First-principles data

| crystal | symmetry | functional | volume per atom [Å³ per atom] |
|---|---|---|---|
| NiMo2O7 | P-1 | r2SCAN+U+rVV10 | 12 |
| B₄₆C₁₃ | No. 1 | r²SCAN | 7 |